Simulation summary

Task: estimate the PET-OMat-S (machine-learned potential) result for Al1 As2 In2 Sb1 (space group Imm2, #44).
Answer: E_form -0.22 eV per atom

Task: estimate the DFT (LDA) result for α-AgF2 (space group Pbca).
Answer: near-Fermi-level density of states (DOS, window half-width ≈ 0.4 eV) 0.590 states/eV per atom

Q: What does DFT (r2SCAN) give for the AuCu3-type YSn3(111) surface (space group Pm-3m, #221) (10.7-Å-thick slab)?
A: The average nearest-neighbor distance ⟨dNN⟩ is 3.149 angstrom, the height difference between the highest and lowest nuclei in the film is 8.231 angstrom and the shortest interatomic distance is 3.105 angstrom.

Task: estimate the DFT-PBEsol result for neutral interstitial nitrogen in indium aluminum nitride (InAlN2) (space group P3m1, #156) (supercell of 36 atoms).
Answer: total spin magnetic moment of the cell 1 Bohr magnetons and largest atomic spin magnetic moment 0.207 Bohr magnetons

Task: estimate the AM05 result for a slab model of the (001) surface of tungsten molybdenum silicide (WMo2Si6) (approximately 10 Å in thickness, {100}-oriented in the parent tetragonal frame, titanium in place of the outermost molybdenum).
Answer: near-Fermi-level density of states (DOS, window half-width ≈ 0.2 eV) 0.575 states/eV per atom, spin polarization near the Fermi level 10.42 % and largest atomic spin magnetic moment 0.264 Bohr magnetons

Task: estimate the DFT-PBEsol result for a titanium-for-zirconium substitution (next to 12 Al, 1 Ca and 3 Zr) in SrCaZr2Al8 intermetallic (space group R3m, #160) (1 out of 8).
Answer: substitutional energy 0.84 eV

Task: estimate the revPBE result for a slab model of the (100) surface of MgAg3 intermetallic (approx. thickness 8 Å, Zn instead of the outermost Mg) (remark: doubtful).
Answer: near-Fermi-level density of states (DOS, window half-width ≈ 0.2 eV) 0.340 states/eV per atom

Q: What does DFT (LDA) give for vanadium tantalum silicide (VTa3Si4) (space group Pmm2, #25)?
A: The lattice parameter a is 3.145 angstrom, the b-axis lattice constant is 7.872 angstrom and the lattice parameter c is 4.769 angstrom.